According to r2SCAN+rVV10 shifted to the HSE06 gap, Eu4OCl6 (P63mc, no. 186) has a refractive index at 589 nm (across c) of 1.93 and a refractive index at 589 nm (along c) of 1.96.

At the r2SCAN level, Ge13Si16P3 (P1, no. 1) shows a plasma frequency of 2.04 eV, a rms Fermi velocity of 3.91 ×10⁵ m/s, a resistivity times mean free path of 49.3 ×10⁻¹⁶ Ω m², a lowest plasma frequency of 1.44 eV, a highest plasma frequency of 2.50 eV and a resistivity times mean free path along best axis of 35.2 ×10⁻¹⁶ Ω m².

According to r2SCAN, Sn10Ir4Pr5 (P4/mbm, no. 127) has an electrons per atom (filled shells, Pr 5d) of 2.2, a band centre from the Fermi level (filled shells, Pr 5d) of -2.27 eV, an electrons per atom (filled shells, Ir 5d) of 8.2, a band centre from the Fermi level (filled shells, Ir 5d) of -2.65 eV, an electrons per atom (filled shells, Sn 5s) of 1.4 and a band centre from the Fermi level (filled shells, Sn 5s) of -7.64 eV.

According to r2SCAN, Co2GaGe (Fm-3m) has an energy of formation of -0.06 eV/atom.

At the r2SCAN+rVV10 level, C2H8AuBrN4S2 (C2/c, no. 15) shows a hole mass (along c) of 0.28 m_e, a hole mass (along b) of 14 m_e and a hole mass (normal to the bc plane) of 48 m_e.

At the r2SCAN level, Pd2CaF11 (I4/mcm, no. 140) shows a bulk modulus of 59 GPa.

At the r2SCAN+rVV10 shifted to the HSE06 gap level, Cs5AgO2Se (P4/mmm) shows a refractive index at long wavelengths of 1.86, an electronic permittivity of 3.47, a refractive index at 589 nm of 1.95, a birefringence at long wavelengths of 0.057, a birefringence at 589 nm of 0.080 and an onset of direct absorption at 1 per μm of 2.99 eV.

According to r2SCAN+rVV10, KAg2SbBr8 (P-1) has a mean Bader basin volume (K) of 23.3 Å³, a mean Bader basin volume (Ag) of 21.7 Å³, a mean Bader basin volume (Sb) of 17.8 Å³ and a mean Bader basin volume (Br) of 35.2 Å³.

At the r2SCAN+U level, V3Tl2LiF12 (R-3m, no. 166) shows an electron mass (in the ab plane) of 6.6 m_e and an electron mass (along c) of 12 m_e.

According to r2SCAN+rVV10, Pu2AgS4 (Fd-3m, no. 227) has a nearest neighbours (Ag–S) of 2.61 Å and a nearest neighbours (Pu–S) of 2.73 Å.

According to r2SCAN+rVV10, AgYBaTe2Se (Cmcm, no. 63) has a mean Bader charge (Ag) of 0.07 e, a mean Bader charge (Ba) of 1.43 e, a mean Bader charge (Y) of 1.90 e, a mean Bader charge (Te) of -1.13 e and a mean Bader charge (Se) of -1.15 e.

According to r2SCAN+rVV10, KZr2Te6 (Amm2) has a nearest neighbours (Te–Te) of 2.91 Å, a nearest neighbours (Zr–Te) of 2.95 Å and a nearest neighbours (K–Te) of 3.55 Å.

According to r2SCAN+rVV10 shifted to the HSE06 gap, ThK2I2Br4 (I4/mmm, no. 139) has an onset of direct absorption at 1 per μm of 4.86 eV, a calculated onset above band gap of 0.25 eV, an onset of direct absorption at 10 per μm of 4.95 eV, a direct absorption at 589 nm of 0.00 per μm and an efficiency of an ideal solar cell 0.5 μm thick by direct absorption of 0.0 %.

According to r2SCAN, CaMg2Pd2As2 (R-3m) has a states at the Fermi level per eV per atom of its element (Ca 3d) of 0.25, a states at the Fermi level per eV per atom of its element (Pd 4d) of 0.13, a states at the Fermi level per eV per atom of its element (As 4s) of 0.016 and a states at the Fermi level per eV per atom of its element (As 4p) of 0.23.

At the r2SCAN level, Ir5Ce2B2 (R-3m, no. 166) shows a net spin moment (with spin-orbit coupling) of 0.58 μB per formula unit.

At the r2SCAN+rVV10 level, Rb2MgPu2Se6 (C2/m) shows a band centre from the valence band top (filled shells, Se 4p) of -1.67 eV.

At the r2SCAN+rVV10 level, C18H18Cu3N18Na2O6 (P-1, no. 2) shows an electrons per atom (filled shells, N 2p) of 3.2, a band centre from the valence band top (filled shells, N 2p) of -5.21 eV, an electrons per atom (filled shells, H 1s) of 0.7 and a band centre from the valence band top (filled shells, H 1s) of -5.93 eV.

According to r2SCAN, Ga2Er3 (I4/mcm, no. 140) has an electrons per atom (filled shells, Er 5d) of 2.0, a band centre from the Fermi level (filled shells, Er 5d) of -1.70 eV, an electrons per atom (filled shells, Ga 4s) of 1.1, a band centre from the Fermi level (filled shells, Ga 4s) of -6.20 eV, an electrons per atom (filled shells, Ga 4p) of 2.5 and a band centre from the Fermi level (filled shells, Ga 4p) of -1.60 eV.

At the r2SCAN level, Nb3AgO8 (Cm, no. 8) shows an electrons per atom (filled shells, Ag 4d) of 9.8, a band centre from the valence band top (filled shells, Ag 4d) of -1.30 eV, an electrons per atom (filled shells, Nb 4d) of 2.5, a band centre from the valence band top (filled shells, Nb 4d) of -4.42 eV, an electrons per atom (filled shells, O 2p) of 4.8 and a band centre from the valence band top (filled shells, O 2p) of -3.19 eV.

At the r2SCAN level, Zn2Au4Ag3 (C2/m, no. 12) shows a field gradient Vzz (Zn) of 2.70 ×10²¹ V/m², a field gradient's asymmetry (Zn) of 0.04, a quadrupole coupling size (Zn) of 7.96 MHz and a highest NQR line (Zn) of 2.39 MHz.

According to r2SCAN, SrLaPd2In4 (Amm2) has an interband ε2 (3 eV) of 11 and an interband ε2 (5 eV) of 5.8.

At the r2SCAN level, Sc3Pt (Cmcm) shows a resistivity times mean free path along worst axis of 73.2 ×10⁻¹⁶ Ω m² and a spin polarisation of current of 8 %.

According to r2SCAN+U, Mo2MnBa3O9 (C2, no. 5) has a shear modulus of 70.5 GPa, a Young's modulus of 179 GPa, a Poisson ratio of 0.27, a density of 6.43 g/cm³, a hydrostatic bulk modulus of 132 GPa and a universal anisotropy index of 0.06.

According to r2SCAN shifted to the HSE06 gap, LaAlB2O6 (R-3, no. 148) has a refractive index at long wavelengths of 1.74, an electronic permittivity of 3.02, a refractive index at 589 nm of 1.75, a birefringence at long wavelengths of 0.052, a birefringence at 589 nm of 0.053 and a Abbe number of 70.

At the r2SCAN level, Y2Pd2O5 (P42/m) shows a field gradient Vzz (Y) of 1.48 ×10²¹ V/m² and a field gradient's asymmetry (Y) of 0.94.

According to r2SCAN+U, SnMnSr4O8 (P4/mmm, no. 123) has a nearest neighbours (Mn–O) of 1.91 Å, a nearest neighbours (Sn–O) of 1.97 Å and a nearest neighbours (Sr–O) of 2.44 Å.

According to r2SCAN, Zn3Au2Cu3 (Pmmm, no. 47) has a states at Fermi level with spin-orbit coupling of 0.29 per eV per atom.

At the r2SCAN+rVV10 shifted to the HSE06 gap level, KNaAuBi (P21/m) shows a refractive index at long wavelengths of 3.49, an electronic permittivity of 12.2, a refractive index at 589 nm of 3.93, a birefringence at long wavelengths of 1.282, a birefringence at 589 nm of 1.806 and an onset of direct absorption at 1 per μm of 1.26 eV.

At the r2SCAN level, SnIr3Mg2 (R-3m, no. 166) shows a nearest neighbours (Ir–Sn) of 2.60 Å and a nearest neighbours (Mg–Mg) of 3.00 Å.

At the r2SCAN+rVV10 level, VYCsS4 (P21/m, no. 11) shows a mean Bader basin volume (Cs) of 38.1 Å³, a mean Bader basin volume (Y) of 15.0 Å³, a mean Bader basin volume (V) of 10.0 Å³ and a mean Bader basin volume (S) of 31.9 Å³.

According to r2SCAN, In3ZnSc2 (Fmmm, no. 69) has a shear modulus of 45.3 GPa, a Young's modulus of 113 GPa, a Poisson ratio of 0.25, a density of 6.51 g/cm³, a hydrostatic bulk modulus of 74.5 GPa and a universal anisotropy index of 0.09.

According to r2SCAN, AlCo2Y (Pmma, no. 51) has a states at the Fermi level per eV per atom of its element (Y 4d) of 0.57, a states at the Fermi level per eV per atom of its element (Co 3d) of 0.75 and a states at the Fermi level per eV per atom of its element (Al 3p) of 0.25.